Computed values

PbZr2GeS6Se2 (space group Cm), +1% biaxial strain parallel to (100) by rVV10 => minimum optical phonon frequency ω_min at the Γ point (imaginary modes negative) 26.40 cm⁻¹
HfTi5Mo2Ga4 (space group C2/m), +0.8% biaxial strain in the (001) plane by r2SCAN => DOS within ~0.4 eV of EF 0.533 states/eV per atom, strain energy 1.722 meV atom⁻¹, half-trace of the in-plane stress tensor (compression negative) 2.154 GPa
RhSrGe3 (space group I4mm), under an applied pressure of 7.5 GPa by HSE06 => average volume per atom 18.6 Å3/atom
SnCsH (space group Ama2), +2.25% shear deformation between [010] and [100] by HSE06 => minimum optical phonon frequency ω_min at the Γ point (imaginary modes negative) 31.60 cm⁻¹